| Crystal | Symmetry | Case | Method | Remark | Defect formation energy [eV] |
|---|---|---|---|---|---|
| Cu2InGaS4 | I-4 | neutral In vacancy, 32-atom cell, from the pure elements | PBE | - | 2.6 |
| PbGe2SeTe2 | P3m1 | neutral Te vacancy (6-fold site), 24-atom cell, from the pure elements | rev-vdW-DF2 | - | 2.3 |
| Y₂O₃ | R3̄c | neutral vacant O site, Y-rich case, periodic cell with 30 atoms | PBE | doubtful: it includes the strain energy of another functional's geometry | 0.7 |
| Ti₂ZnSn | Pmmm | neutral vacant Zn site, relative to the pure elements, supercell of 32 atoms | PBEsol | - | 2.1 |